DFT results

Formula & Symmetry & Method & Result \\
\hline
Bi2O3F & Pn-3m & r²SCAN+rVV10 & spin polarisation of the current, negative for the minority spin -65 %; root-mean-square Fermi velocity 2.20 10⁵ m/s; lowest plasma frequency of any direction 1.88 eV; resistivity times mean free path 30.9 10⁻¹⁶ Ω m²; resistivity times mean free path, along the best axis 30.9 10⁻¹⁶ Ω m²; resistivity times mean free path, along the worst axis 30.9 10⁻¹⁶ Ω m² \\
In3Sn intermetallic & Pm-3m & r²SCAN+rVV10 & spin polarisation of the current, negative for the minority spin 0.00 %; root-mean-square Fermi velocity 14.41 10⁵ m/s; lowest plasma frequency of any direction 9.99 eV; resistivity times mean free path 7.5 10⁻¹⁶ Ω m²; resistivity times mean free path, along the best axis 7.5 10⁻¹⁶ Ω m²; resistivity times mean free path, along the worst axis 7.5 10⁻¹⁶ Ω m² \\
MgTaC2 (magnesium tantalum carbide) & R-3m & r2SCAN & spin polarisation of the current, negative for the minority spin 0.00 %; lowest plasma frequency of any direction 3.51 eV; highest plasma frequency of any direction 5.82 eV; resistivity times mean free path 11.4 10⁻¹⁶ Ω m²; resistivity times mean free path, along the best axis 9.2 10⁻¹⁶ Ω m²; resistivity times mean free path, along the worst axis 22.5 10⁻¹⁶ Ω m² \\
Bi3Sb4 (bismuth antimonide) & R-3m & r²SCAN+D4 & spin polarisation of the current, negative for the minority spin 0.00 %; root-mean-square Fermi velocity 15.40 10⁵ m/s; plasma frequency along a 10.11 eV; plasma frequency along b 10.11 eV; plasma frequency along c 9.79 eV; lowest plasma frequency of any direction 9.79 eV \\
LaTe3 (lanthanum telluride) & Cmcm & r²SCAN+rVV10 & spin polarisation of the current, negative for the minority spin 0.00 %; root-mean-square Fermi velocity 14.49 10⁵ m/s; lowest plasma frequency of any direction 0.57 eV; resistivity times mean free path 21.6 10⁻¹⁶ Ω m²; resistivity times mean free path, along the best axis 14.2 10⁻¹⁶ Ω m²; highest plasma frequency of any direction 7.12 eV \\
HgBS & P-3m1 & r²SCAN+rVV10 & spin polarisation of the current, negative for the minority spin 0.00 %; root-mean-square Fermi velocity 7.30 10⁵ m/s; lowest plasma frequency of any direction 0.04 eV; resistivity times mean free path 40.8 10⁻¹⁶ Ω m²; resistivity times mean free path, along the best axis 27.2 10⁻¹⁶ Ω m²; plasma frequency along a 3.92 eV \\
Sb5Te4 & P-3m1 & r2SCAN & spin polarisation of the current, negative for the minority spin 0.00 %; lowest plasma frequency of any direction 3.66 eV; highest plasma frequency of any direction 5.21 eV; resistivity times mean free path 18.6 10⁻¹⁶ Ω m²; resistivity times mean free path, along the best axis 15.8 10⁻¹⁶ Ω m²; resistivity times mean free path, along the worst axis 28.7 10⁻¹⁶ Ω m² \\
LiTb2Ir2 intermetallic & Immm & r²SCAN+rVV10 & spin polarisation of the current, negative for the minority spin 0.00 %; root-mean-square Fermi velocity 6.10 10⁵ m/s; lowest plasma frequency of any direction 3.64 eV; resistivity times mean free path 17.7 10⁻¹⁶ Ω m²; resistivity times mean free path, along the best axis 14.7 10⁻¹⁶ Ω m²; resistivity times mean free path, along the worst axis 21.4 10⁻¹⁶ Ω m² \\
Ag12Al17 & I-43m & r2SCAN & spin polarisation of the current, negative for the minority spin 0.00 %; lowest plasma frequency of any direction 5.75 eV; highest plasma frequency of any direction 5.75 eV; resistivity times mean free path 13.0 10⁻¹⁶ Ω m²; resistivity times mean free path, along the best axis 13.0 10⁻¹⁶ Ω m²; resistivity times mean free path, along the worst axis 13.0 10⁻¹⁶ Ω m² \\
SrY2Te3 (strontium yttrium telluride) & P63/mmc & r2SCAN & spin polarisation of the current, negative for the minority spin 0.00 %; lowest plasma frequency of any direction 1.95 eV; highest plasma frequency of any direction 3.50 eV; resistivity times mean free path 28.1 10⁻¹⁶ Ω m²; resistivity times mean free path, along the best axis 22.3 10⁻¹⁶ Ω m²; resistivity times mean free path, along the worst axis 58.3 10⁻¹⁶ Ω m² \\
Lu3HfN4 & Pm-3m & r2SCAN & spin polarisation of the current, negative for the minority spin 0.00 %; lowest plasma frequency of any direction 4.99 eV; highest plasma frequency of any direction 4.99 eV; resistivity times mean free path 19.5 10⁻¹⁶ Ω m²; resistivity times mean free path, along the best axis 19.5 10⁻¹⁶ Ω m²; resistivity times mean free path, along the worst axis 19.5 10⁻¹⁶ Ω m² \\
KTa2RuSe3 & P21/m & r2SCAN & spin polarisation of the current, negative for the minority spin 0.00 %; lowest plasma frequency of any direction 0.28 eV; highest plasma frequency in r2SCAN 2.93 eV; resistivity times mean free path 69.3 10⁻¹⁶ Ω m²; resistivity times mean free path, along the best axis 24.4 10⁻¹⁶ Ω m²; root-mean-square Fermi velocity 3.45 10⁵ m/s \\
Ta2CN & P63/mmc & r2SCAN & spin polarisation of the current, negative for the minority spin 0.00 %; lowest plasma frequency of any direction 4.46 eV; highest plasma frequency of any direction 4.96 eV; resistivity times mean free path 11.4 10⁻¹⁶ Ω m²; resistivity times mean free path, along the best axis 11.0 10⁻¹⁶ Ω m²; resistivity times mean free path, along the worst axis 11.6 10⁻¹⁶ Ω m² \\
In4Sn intermetallic & R-3m & r²SCAN+rVV10 & spin polarisation of the current, negative for the minority spin 0.00 %; root-mean-square Fermi velocity 13.75 10⁵ m/s; lowest plasma frequency of any direction 9.34 eV; resistivity times mean free path 7.8 10⁻¹⁶ Ω m²; resistivity times mean free path, along the best axis 7.5 10⁻¹⁶ Ω m²; resistivity times mean free path, along the worst axis 8.4 10⁻¹⁶ Ω m² \\
LuB3C & P4/mbm & r2SCAN & spin polarisation of the current, negative for the minority spin 0.00 %; lowest plasma frequency of any direction 3.92 eV; highest plasma frequency of any direction 7.46 eV; resistivity times mean free path 14.4 10⁻¹⁶ Ω m²; resistivity times mean free path, along the best axis 7.6 10⁻¹⁶ Ω m²; resistivity times mean free path, along the worst axis 25.8 10⁻¹⁶ Ω m² \\
Cs2RbBaBi4O12 & P4/mmm & r²SCAN+rVV10 & spin polarisation of the current, negative for the minority spin 0.00 %; root-mean-square Fermi velocity 8.41 10⁵ m/s; lowest plasma frequency of any direction 2.04 eV; resistivity times mean free path 63.5 10⁻¹⁶ Ω m²; resistivity times mean free path, along the best axis 55.0 10⁻¹⁶ Ω m²; resistivity times mean free path, along the worst axis 91.9 10⁻¹⁶ Ω m² \\
Y2Co3Al9 intermetallic & Cmcm & r2SCAN & spin polarisation of the current, negative for the minority spin 0.00 %; lowest plasma frequency of any direction 1.96 eV; highest plasma frequency of any direction 3.28 eV; resistivity times mean free path 22.5 10⁻¹⁶ Ω m²; resistivity times mean free path, along the best axis 16.8 10⁻¹⁶ Ω m²; resistivity times mean free path, along the worst axis 44.3 10⁻¹⁶ Ω m² \\
BeTa4Te4 (beryllium tantalum telluride) & Pbam & r2SCAN & spin polarisation of the current, negative for the minority spin 0.00 %; lowest plasma frequency of any direction 0.76 eV; highest plasma frequency in r2SCAN 3.48 eV; resistivity times mean free path 38.9 10⁻¹⁶ Ω m²; resistivity times mean free path, along the best axis 15.6 10⁻¹⁶ Ω m²; resistivity times mean free path, along the worst axis 165.4 10⁻¹⁶ Ω m² \\
Pb3As2 (lead arsenide) & R-3m & r2SCAN & spin polarisation of the current, negative for the minority spin 0.00 %; lowest plasma frequency of any direction 2.47 eV; highest plasma frequency of any direction 2.51 eV; resistivity times mean free path 56.1 10⁻¹⁶ Ω m²; resistivity times mean free path, along the best axis 52.3 10⁻¹⁶ Ω m²; resistivity times mean free path, along the worst axis 58.2 10⁻¹⁶ Ω m² \\
Y4Te3Se & P-3m1 & r²SCAN+rVV10 & spin polarisation of the current, negative for the minority spin 0.00 %; root-mean-square Fermi velocity 4.19 10⁵ m/s; lowest plasma frequency of any direction 1.79 eV; resistivity times mean free path 43.4 10⁻¹⁶ Ω m²; resistivity times mean free path, along the best axis 37.9 10⁻¹⁶ Ω m²; resistivity times mean free path, along the worst axis 61.6 10⁻¹⁶ Ω m² \\
B19 MoIr & Pmma & r2SCAN & spin polarisation of the current, negative for the minority spin 0.00 %; lowest plasma frequency of any direction 6.55 eV; highest plasma frequency of any direction 7.30 eV; resistivity times mean free path 6.9 10⁻¹⁶ Ω m²; resistivity times mean free path, along the best axis 6.0 10⁻¹⁶ Ω m²; resistivity times mean free path, along the worst axis 8.3 10⁻¹⁶ Ω m² \\
Cs2Ta3Ru2MoTe6 & Pm & r2SCAN & spin polarisation of the current, negative for the minority spin 0.00 %; lowest plasma frequency of any direction 0.19 eV; highest plasma frequency in r2SCAN 1.49 eV; resistivity times mean free path 123.5 10⁻¹⁶ Ω m²; resistivity times mean free path, along the best axis 50.8 10⁻¹⁶ Ω m²; root-mean-square Fermi velocity 1.84 10⁵ m/s \\
CaTaS3 (calcium tantalum sulfide) & Pnma & r2SCAN & spin polarisation of the current, negative for the minority spin 0.00 %; lowest plasma frequency of any direction 0.28 eV; highest plasma frequency of any direction 3.24 eV; resistivity times mean free path 59.4 10⁻¹⁶ Ω m²; resistivity times mean free path, along the best axis 21.3 10⁻¹⁶ Ω m²; root-mean-square Fermi velocity 3.97 10⁵ m/s \\
Lu2PSe & P4/mmm & r²SCAN+rVV10 & spin polarisation of the current, negative for the minority spin 0.00 %; root-mean-square Fermi velocity 9.30 10⁵ m/s; lowest plasma frequency of any direction 5.30 eV; resistivity times mean free path 16.3 10⁻¹⁶ Ω m²; resistivity times mean free path, along the best axis 16.1 10⁻¹⁶ Ω m²; resistivity times mean free path, along the worst axis 16.4 10⁻¹⁶ Ω m² \\